Computed values

Q: What does vdW-DF2 give for Si substituting for Al (site 1 of 3) in InAl3B2P6 in P3m1 (1 in 9) (remark: doubtful)?
A: The net magnetic moment of the simulation cell (spin only) is 0.241 μ_B and the largest on-site spin moment is 0.019 μ_B.

Task: estimate the r²SCAN result for Co3Cu4(100) surface in I4mm (6.2 Å thin film).
Answer: mean nearest-neighbour distance 2.403 angstrom, slab thickness between the outermost nuclei 4.921 angstrom and shortest interatomic distance d_min 2.274 angstrom